Simulation summary

| Compound | Symmetry | Functional | Average volume per atom [Å^3/atom] |
|---|---|---|---|
| Ni3AgAl6 | P-3m1 | DFT (r2SCAN) | 14.5 |